crystal & symmetry & functional & cell volume per atom [A^3/atom] \\
\hline
ZrPdTe4 & P-3m1, No. 164 & rev-vdW-DF2 & 27.5 \\